First-principles data

[DFT (LDA)] Rh8CuNi in P4/mmm: near-Fermi-level density of states (DOS, window half-width ≈ 0.2 eV) = 1.401 states/eV per atom
[OFR2] Ca-Y-Ag-Ga compound CaYAg2Ga4 in Amm2, #38, under uniaxial strain of -4.5% in the [100] direction: near-Fermi-level density of states (DOS, window half-width ≈ 0.2 eV) = 0.297 states/eV per atom
[DFT-r2SCAN] yttrium zirconium germanide YZr2Ge4 in Immm, #71: near-Fermi-level density of states (DOS, window half-width ≈ 0.2 eV) = 0.367 states/eV per atom
[mBEEF] W-Ir-Cu compound WIrCu4 in F-43m, #216: near-Fermi-level density of states (DOS, window half-width ≈ 0.2 eV) = 0.550 states/eV per atom
[DFT (LDA)] Pt-Ag compound PtAg3 in Pm-3m, #221: near-Fermi-level density of states (DOS, window half-width ≈ 0.2 eV) = 0.294 states/eV per atom, average Fermi velocity = 8.246 10⁵ m/s
[mBEEF] Li-Pb compound Li8Pb in I4/mmm, #139, in the Li8Ge lattice: near-Fermi-level density of states (DOS, window half-width ≈ 0.2 eV) = 0.365 states/eV per atom
[DFT-r2SCAN] NiPtCu3 in Imm2: near-Fermi-level density of states (DOS, window half-width ≈ 0.2 eV) = 0.787 states/eV per atom
[r2SCAN+D3(BJ)] fcc Ag, (110) plane strained biaxially by +1.5%: near-Fermi-level density of states (DOS, window half-width ≈ 0.2 eV) = 0.261 states/eV per atom, average Fermi velocity = 14.64 10⁵ m/s
[OFR2] Pb2PtO2F2 in I4/mmm, #139: near-Fermi-level density of states (DOS, window half-width ≈ 0.2 eV) = 0.404 states/eV per atom
[DFT (LDA)] TiAu4 in I4/m (remark: doubtful: the average over energy may be far from the value at the Fermi level itself, and can even change the other way): near-Fermi-level density of states (DOS, window half-width ≈ 0.2 eV) = 0.685 states/eV per atom
[WC] NbRuCoIr in F-43m: near-Fermi-level density of states (DOS, window half-width ≈ 0.2 eV) = 1.951 states/eV per atom, average Fermi velocity = 1.966 10⁵ m/s, spin polarisation of the electronic states near the Fermi level = -32.37 %, maximum local spin moment = 1.113 μ_B
[DFT-PBEsol] Ba-In-Al compound Ba2In5Al3 in P-4m2, #115, P = 1 GPa (remark: doubtful): near-Fermi-level density of states (DOS, window half-width ≈ 0.2 eV) = 0.268 states/eV per atom
[DFT-PBEsol] Co-Ni-Al compound CoNiAl3 in Imm2, #44, (100) plane strained biaxially by +0.5%: near-Fermi-level density of states (DOS, window half-width ≈ 0.2 eV) = 0.611 states/eV per atom, strain energy = 0.501 meV per atom, mean in-plane stress (negative in compression) = 1.316 GPa
[revTPSS] Mg3Pd4Al2 in P-3m1, on the lattice of Mg3Pd4Hg2 (remark: doubtful): near-Fermi-level density of states (DOS, window half-width ≈ 0.2 eV) = 0.381 states/eV per atom
[DFT-HSE06] WSnS2Se2 in P-3m1, #164: near-Fermi-level density of states (DOS, window half-width ≈ 0.2 eV) = 0.210 states/eV per atom
[PBEsol+SOC] platinum nickel silicide Pt3Ni4Si in P4/mmm, #123, P = 9 GPa: near-Fermi-level density of states (DOS, window half-width ≈ 0.2 eV) = 1.052 states/eV per atom, maximum local spin moment = 0.456 μ_B, maximum absolute m_orb over all atomic sites = 0.054 μ_B
[DFT-PBEsol] VFe2Al in Fm-3m, +1% biaxial strain in the (001) plane: near-Fermi-level density of states (DOS, window half-width ≈ 0.2 eV) = 0.109 states/eV per atom, strain energy = 3.354 meV per atom, mean in-plane stress (negative in compression) = 4.811 GPa
[HSE06+D3(BJ)] TlGaSTe in P3m1, #156: near-Fermi-level density of states (DOS, window half-width ≈ 0.2 eV) = 0.047 states/eV per atom
[PBEsol+SOC] USbAs in P4/nmm, #129 (remark: doubtful): near-Fermi-level density of states (DOS, window half-width ≈ 0.2 eV) = 1.812 states/eV per atom, maximum local spin moment = 1.024 μ_B, maximum absolute m_orb over all atomic sites = 1.861 μ_B
[DFT (LDA)] scandium tin antimonide Sc2SnSb in Cmcm, #63: near-Fermi-level density of states (DOS, window half-width ≈ 0.2 eV) = 0.422 states/eV per atom
[vdW-DF-cx] Hf3Sn in Pm-3m: near-Fermi-level density of states (DOS, window half-width ≈ 0.2 eV) = 0.935 states/eV per atom, average Fermi velocity = 3.127 10⁵ m/s
[LAK] Y-Ag compound Y2Ag in P-62m, #189, P = 2 GPa: near-Fermi-level density of states (DOS, window half-width ≈ 0.2 eV) = 0.612 states/eV per atom
[DFT (LDA)] Zr4HfSiN2 in P-6m2, #187: near-Fermi-level density of states (DOS, window half-width ≈ 0.2 eV) = 0.543 states/eV per atom
[rVV10] VO2 in Fmm2: near-Fermi-level density of states (DOS, window half-width ≈ 0.2 eV) = 0.547 states/eV per atom, average Fermi velocity = 1.628 10⁵ m/s, spin polarisation of the electronic states near the Fermi level = -69.87 %, maximum local spin moment = 0.583 μ_B
[DFT (LDA)] NiAs-type IrSb: near-Fermi-level density of states (DOS, window half-width ≈ 0.2 eV) = 0.463 states/eV per atom, average Fermi velocity = 7.610 10⁵ m/s
[DFT-HSE06] Zr-Os-Ru compound Zr8OsRu in P-1, #2, under uniaxial strain of +0.8% in the [001] direction: near-Fermi-level density of states (DOS, window half-width ≈ 0.2 eV) = 0.882 states/eV per atom, strain energy = 0.962 meV per atom, applied uniaxial stress (σ > 0 for tension) = 1.590 GPa
[r2SCAN+rVV10] MoCr4Mg in F-43m: near-Fermi-level density of states (DOS, window half-width ≈ 0.2 eV) = 0.416 states/eV per atom
[DFT-HSE06] iridium nickel indium carbide Ir2Ni4In2C in P4/mmm, #123: near-Fermi-level density of states (DOS, window half-width ≈ 0.2 eV) = 0.219 states/eV per atom
[DFT-PBEsol] gadolinium palladium aluminum silicide Gd2PdAl4Si2 in I4/mmm, #139: near-Fermi-level density of states (DOS, window half-width ≈ 0.2 eV) = 0.408 states/eV per atom, spin polarisation of the electronic states near the Fermi level = -21.55 %, maximum local spin moment = 6.796 μ_B
[DFT-r2SCAN] MgZnSi in P63/mmc: near-Fermi-level density of states (DOS, window half-width ≈ 0.2 eV) = 0.124 states/eV per atom
[LDA+SOC] Ti2PSb in P6_3/mmc, #194, under uniaxial strain of -1% in the [11-20] direction: near-Fermi-level density of states (DOS, window half-width ≈ 0.2 eV) = 0.336 states/eV per atom, strain energy = 0.854 meV per atom, applied uniaxial stress (σ > 0 for tension) = -1.567 GPa
[DFT-r2SCAN] Ti-Mo compound TiMo5 in Cmmm, #65, in the HfMo5 lattice: near-Fermi-level density of states (DOS, window half-width ≈ 0.2 eV) = 0.471 states/eV per atom, Hill shear modulus = 92.47 GPa, E_VRH = 240.3 GPa, Hill-averaged Poisson ratio = 0.299, longitudinal wave speed cL in a polycrystal = 6.011 km/s, polycrystalline transverse sound velocity = 3.216 km/s